Simulation summary

According to r2SCAN-L, BeCN2 (space group I-4m2) has an electron effective mass of 0.78 mₑ.

At the rMS-RPBEl level, Y3AgO6 (space group P2/m, #10) shows an electron effective mass of 1.05 mₑ.

According to PBEsol, BaGa2S2Te2 (space group Cccm, #66) has an electron effective mass of 0.39 mₑ.

At the EV93 level, Al5N2P2As (space group Imm2) shows an electron effective mass of 0.43 mₑ.

At the r2SCAN+D3(BJ) level, Al4Te2SeS (space group R3m) shows an electron effective mass of 0.46 mₑ.

According to r²SCAN, Pb3SSe2 (space group C2/c, #15) (remark: doubtful) has an electron effective mass of 0.16 mₑ.

According to HLE17, BaBeSnO4 (space group Cm) has an electron effective mass of 0.62 mₑ.

According to LDA, PbSi4O9 (space group C2, #5) (remark: doubtful) has an electron effective mass of 1.39 mₑ.

At the AK13 level, Cd2HgS2Te (space group I-4m2, #119) shows an electron effective mass of 0.19 mₑ.

According to TASK, Ba2Mg3O5 (space group Immm) has an electron effective mass of 0.65 mₑ.

At the r²SCAN level, Li2CdSiTe4 (space group I-42m, #121) (remark: doubtful) shows an electron effective mass of 0.26 mₑ.

At the TPSS level, HIrS2 (space group R3m, #160) shows an electron effective mass of 0.55 mₑ.

According to r²SCAN, AcAg2BSe2S2 (space group C2, #5) has an electron effective mass of 0.52 mₑ.

At the r2SCAN+SOC level, Cs4ZnSb2 (space group R-3m, #166) shows an electron effective mass of 0.29 mₑ.

At the LDA level, InAsO4 (space group Cmcm, #63) shows an electron effective mass of 0.29 mₑ.

At the LDA level, GdOH (space group P4/nmm, #129) shows an electron effective mass of 0.36 mₑ.

At the r²SCAN level, CaBi2HfO6 (space group R3) shows an electron effective mass of 0.84 mₑ.

At the r²SCAN level, K2PtSe2 (space group Cmc2_1, #36) shows an electron effective mass of 0.64 mₑ.

According to PBEsol, RbGaF4 (space group P4/mmm, #123) has an electron effective mass of 0.51 mₑ.

At the r²SCAN level, CsRbNaIrCl6 (space group F-43m, #216) shows an electron effective mass of 0.70 mₑ.

At the PBEsol level, LiBSiS4 (space group I-4, #82) shows an electron effective mass of 0.50 mₑ.

At the PBEsol level, In2AlGa2P4As (space group Cm) shows an electron effective mass of 0.09 mₑ.

At the SOGGA level, Ba2ScTaO6 (space group P4/mmm, #123) shows an electron effective mass of 0.57 mₑ.

At the PBEsol level, Ca2AgInTe4 (space group I-42m, #121) shows an electron effective mass of 0.18 mₑ.

At the r²SCAN level, ScAsSSe3 (space group P1, #1) shows an electron effective mass of 0.78 mₑ.

According to r²SCAN, AgGa3As2Se2 (space group P-4m2, #115) has an electron effective mass of 0.06 mₑ.

According to PBEsol, cubic perovskite CsMgCl3 (space group Pm-3m) has an electron effective mass of 0.36 mₑ.

According to r²SCAN, CaSn3Te4 (space group Pm-3m, #221) (remark: doubtful: the gap is so narrow that the bands may be inverted) has an electron effective mass of 0.12 mₑ.

At the PBEsol level, Cs2SiGeH6 (space group Pm, #6) shows an electron effective mass of 0.81 mₑ.

At the HSE06 level, Pb4Br4I3Cl (space group Cm, #8) shows an electron effective mass of 0.43 mₑ.

According to r²SCAN, Ba2TiPdO6 (space group Fm-3m) (remark: doubtful) has an electron effective mass of 0.36 mₑ.

According to PBEsol, LaTeF (space group P6_3/mmc, #194) has an electron effective mass of 0.25 mₑ.